First-principles data

According to r2SCAN, Bi3Sn3Zr10 (No. 189) has a dNN(Zr–Zr) of 2.85 Å, a closest Zr–Sn contact distance of 2.91 Å and a closest Zr–Bi contact distance of 2.96 Å.
According to r2SCAN, Ni2La3Si2 (No. 71) has a closest Ni–Si contact distance of 2.37 Å, a closest La–Ni contact distance of 2.92 Å and a closest La–Si contact distance of 3.15 Å.
At the r2SCAN level, In2Ni2Mg7 (No. 71) shows a closest Mg–Ni contact distance of 2.66 Å, a closest Ni–In contact distance of 2.75 Å and a dNN(Mg–Mg) of 2.78 Å.
According to r2SCAN+rVV10, In2GeI8 (No. 12) has a closest In–I contact distance of 2.69 Å and a closest Ge–I contact distance of 3.00 Å.
According to r2SCAN, MoNb3S6 (No. 182) has a closest Mo–S contact distance of 2.44 Å and a closest Nb–S contact distance of 2.48 Å.
According to r2SCAN, Ga4Pd3Sr2Si (No. 115) has a closest Pd–Ga contact distance of 2.55 Å, a closest Ga–Si contact distance of 2.58 Å and a closest Sr–Ga contact distance of 3.29 Å.
According to r2SCAN+rVV10, AgPbZnCl5 (C2/c) has a closest Zn–Cl contact distance of 2.24 Å, a closest Ag–Cl contact distance of 2.49 Å and a closest Pb–Cl contact distance of 2.83 Å.
At the r2SCAN level, AuFeCaP (No. 129) shows a closest Fe–P contact distance of 2.31 Å, a dNN(Au–Au) of 2.71 Å and a closest Ca–P contact distance of 3.03 Å.
At the r2SCAN level, CoNi2 (Pnma) shows a dNN(Co–Co) of 2.39 Å, a closest Co–Ni contact distance of 2.44 Å and a dNN(Ni–Ni) of 2.44 Å.
At the r2SCAN+rVV10 level, ScCuFr2Cl6 (No. 225) shows a closest Sc–Cl contact distance of 2.51 Å, a closest Cu–Cl contact distance of 2.57 Å and a closest Fr–Cl contact distance of 3.59 Å.
According to r2SCAN, Au3Ca6Ge5 (No. 8) has a dNN(Ge–Ge) of 2.54 Å, a closest Au–Ge contact distance of 2.59 Å, a closest Ca–Au contact distance of 3.07 Å and a closest Ca–Ge contact distance of 3.07 Å.
At the r2SCAN level, Y2Pd3ZnAl4 (P-4m2) shows a closest Pd–Al contact distance of 2.45 Å, a closest Zn–Al contact distance of 2.52 Å and a closest Y–Al contact distance of 3.19 Å.
According to r2SCAN+rVV10, AlCeKS4 (No. 11) has a closest Al–S contact distance of 2.20 Å, a closest Ce–S contact distance of 2.73 Å and a closest K–S contact distance of 3.09 Å.
According to r2SCAN+U, Co4Tb2Ba2O11 (No. 3) has a closest Co–O contact distance of 1.83 Å, a closest Tb–O contact distance of 2.44 Å and a closest Ba–O contact distance of 2.72 Å.
At the r2SCAN+rVV10 level, C11H8HgI3N3O (No. 12) shows a closest N–H contact distance of 1.01 Å, a closest C–H contact distance of 1.08 Å, a closest C–O contact distance of 1.22 Å, a closest C–N contact distance of 1.32 Å, a dNN(C–C) of 1.38 Å and a closest C–I contact distance of 2.10 Å.
According to r2SCAN+rVV10, C14H16MgN2O12 (No. 2) has a closest H–O contact distance of 0.97 Å, a closest H–C contact distance of 1.08 Å, a closest N–O contact distance of 1.22 Å, a closest C–O contact distance of 1.25 Å, a dNN(C–C) of 1.38 Å and a closest Mg–O contact distance of 2.05 Å.
According to r2SCAN, Y3Ga4Si2 (C2/m) has a closest Ga–Si contact distance of 2.36 Å and a closest Y–Ga contact distance of 3.11 Å.
At the r2SCAN level, Zn2Ir4MgGe (No. 123) shows a closest Ir–Ge contact distance of 2.58 Å, a closest Ir–Zn contact distance of 2.58 Å and a closest Mg–Ir contact distance of 2.65 Å.
At the r2SCAN level, GaCo3 (No. 139) shows a dNN(Co–Co) of 2.53 Å and a closest Co–Ga contact distance of 2.53 Å.
At the r2SCAN+rVV10 level, C16H26Cl2CoN2O2 (No. 2) shows a closest H–O contact distance of 0.99 Å, a closest N–H contact distance of 1.02 Å, a closest H–C contact distance of 1.08 Å, a dNN(C–C) of 1.39 Å, a closest Co–O contact distance of 2.09 Å and a closest H–Cl contact distance of 2.10 Å.
At the r2SCAN level, Cu2ScCa (No. 123) shows a dNN(Cu–Cu) of 2.72 Å, a closest Sc–Cu contact distance of 2.74 Å and a closest Ca–Cu contact distance of 3.15 Å.
According to r2SCAN, Zn2Y (No. 227) has a dNN(Zn–Zn) of 2.71 Å and a closest Y–Zn contact distance of 3.18 Å.
According to r2SCAN+rVV10, AlCa3P3 (No. 2) has a closest Al–P contact distance of 2.33 Å and a closest Ca–P contact distance of 2.76 Å.
At the r2SCAN+rVV10 level, HgFrBr2Cl (No. 123) shows a closest Hg–Cl contact distance of 2.67 Å, a closest Hg–Br contact distance of 2.78 Å and a closest Fr–Br contact distance of 3.85 Å.
According to r2SCAN+rVV10, AuAgRb4Sb2 (No. 12) has a closest Au–Sb contact distance of 2.66 Å, a closest Ag–Sb contact distance of 2.68 Å and a dNN(Rb–Rb) of 3.68 Å.
According to r2SCAN+U, BaCu(SeO3)2 (Pmn21) has a closest Se–O contact distance of 1.67 Å, a closest Cu–O contact distance of 1.94 Å and a closest Ba–O contact distance of 2.77 Å.
According to r2SCAN, Y2InSi (P21/m) has a closest In–Si contact distance of 2.74 Å and a closest Y–Si contact distance of 3.00 Å.
According to r2SCAN, SnGa3Zn4Ca2 (No. 115) has a closest Zn–Ga contact distance of 2.43 Å, a closest Zn–Sn contact distance of 2.70 Å and a closest Ca–Ga contact distance of 3.21 Å.
At the r2SCAN level, RhSi3P3 (No. 1) shows a dNN(P–P) of 2.21 Å, a closest Si–P contact distance of 2.26 Å and a closest Rh–Si contact distance of 2.36 Å.
At the r2SCAN+U+rVV10 level, MoKBr6 (No. 15) shows a closest Mo–Br contact distance of 2.49 Å and a closest K–Br contact distance of 3.30 Å.
At the r2SCAN level, In2Pt8P (No. 123) shows a closest Pt–P contact distance of 2.44 Å, a closest Pt–In contact distance of 2.81 Å and a dNN(Pt–Pt) of 2.81 Å.
At the r2SCAN+rVV10 level, RbCsGeCl4 (No. 107) shows a closest Ge–Cl contact distance of 2.53 Å, a closest Rb–Cl contact distance of 3.24 Å and a closest Cs–Cl contact distance of 3.39 Å.